According to ωB97M-V/C-PCM//B3LYP-D4, the reaction of the OH⁻ anion with SiF3–OSi(OH)F2 (model compound for SiO2) that cleaves the Si–O linkage in water (3 extra explicit H2O, [etchant] = 1 M, associative pathway) (remark: this method missed its lab check) has a ΔG‡ at 25 °C (maximum rise in G from the reactants or any prior minimum) of 63.7 kJ mol⁻¹ and a base-10 logarithm of the per-bond Eyring rate in s⁻¹ at 25 °C and an etchant concentration of 1 mol L⁻¹ of 1.6.
At the PBE0-D3(BJ)/SMD//B3LYP-D4 level, the acidic hydrolysis of Si(OH)3-F with H3O⁺ in aqueous solution (Si–F bond scission) (3 extra explicit H2O, [etchant] = 1 M, associative pathway) (remark: this method missed its lab check; probably too high, as the hydronium must stay beside the bond) shows a ΔG‡ at 25 °C (maximum rise in G from the reactants or any prior minimum) of 96.8 kJ mol⁻¹ and a base-10 logarithm of the per-bond Eyring rate in s⁻¹ at 25 °C and an etchant concentration of 1 mol L⁻¹ of -4.2.
At the PBE0-D3(BJ)/SMD//B3LYP-D4 level, aqueous-phase scission of the molybdenum–oxygen bond in MoO2(OH)-OMoO2OH (a molecular model for MoO3) by HBr (3 extra explicit H2O, [preassociated etchant] = 1 M, via initial coordination of the entering group to the metal) (remark: this method missed its lab check; the vibrations don't confirm a saddle; the metal has fewer neighbors than in many solids, so may react far more easily than its film; the metal may hold too few waters; ωB97M-V's barriers on metals are below measured ones; forms with a further bridge, which can be much lower, were left out) shows a ΔG‡ at 25 °C (maximum rise in G from the reactants or any prior minimum) of 42.8 kJ mol⁻¹ and a log10 of the reaction rate per bond in 1/s from the Eyring equation at 25 °C with the preassociated etchant complex at 1 M of 5.3.
According to ωB97M-V/C-PCM//B3LYP-D4, the aqueous cleavage of the Si-N bond of Si(NH2)F2-N(SiH3)2 (a cluster model of silicon nitride) by HF2⁻ (3 further explicit waters, etchant at 1 mol/L, associative path) (remark: this method missed its lab check; probably overstates the barrier, as another protonated group would leave first; ωB97M-V's Si-N barriers are far below those from measured etch rates) has a ΔG‡(25 °C, largest rise from reactants or any earlier minimum, incl. off-path) of 67.7 kJ mol⁻¹ and a base-10 logarithm of the per-bond Eyring rate in s⁻¹ at 25 °C and an etchant concentration of 1 mol L⁻¹ of 0.9.
According to ωB97M-V/C-PCM//B3LYP-D4, rupture of the Si–O bond of Si(OSiH3)F2-OSiH3 (a molecular model of SiO2) on attack by acetic acid in water (3 extra explicit H2O, [etchant] = 1 M, associative pathway) (remark: this method missed its lab check) has a ΔG‡ at 25 °C (maximum rise in G from the reactants or any prior minimum) of 80.3 kJ mol⁻¹ and a base-10 logarithm of the per-bond Eyring rate in s⁻¹ at 25 °C and an etchant concentration of 1 mol L⁻¹ of -1.3.
According to ωB97M-V/C-PCM//B3LYP-D4, the aqueous cleavage of the B-O bond of B(OH)2-OB(OH)2 (a cluster model of B2O3) by H3PO4 (3 further explicit waters, etchant at 1 mol/L, associative path) (remark: this method missed its lab check) has a ΔG‡ at 25 °C (maximum rise in G from the reactants or any prior minimum) of 44.7 kJ mol⁻¹ and a base-10 logarithm of the per-bond Eyring rate in s⁻¹ at 25 °C and an etchant concentration of 1 mol L⁻¹ of 5.0.
According to r2SCAN-D4/SMD//B3LYP-D4, the aqueous oxidation of the Ge-Ge bond of Ge(GeH3)(OH)2-GeH3 (a cluster model of germanium) by peracetic acid with HF (1 mol dm⁻³ preassociated etchant, 3 further water molecules treated explicitly, oxidation in more than one elementary step) (remark: this method missed its lab check; B3LYP-D4 and ωB97M-V disagree, so the saddle may be misplaced; ωB97M-V's barriers for Ge and SiGe are far above those from measured etch rates) has a ΔG‡ at 25 °C (maximum rise in G from the reactants or any prior minimum) of 54.6 kJ mol⁻¹ and a log10 of the reaction rate per bond in 1/s from the Eyring equation at 25 °C with the preassociated etchant complex at 1 M of 3.2.
At the ωB97M-V/C-PCM//B3LYP-D4 level, the aqueous cleavage of the Si-Si bond of Si(SiH3)(OH)2-SiH3 (a cluster model of silicon) by F⁻ with NH4⁺ (3 further explicit waters, etchant at 1 mol/L, its parts already together, an alternative to the lowest path found, associative path) (remark: this method missed its lab check) shows a ΔG‡ at 25 °C (maximum rise in G from the reactants or any prior minimum) of 39.4 kJ mol⁻¹.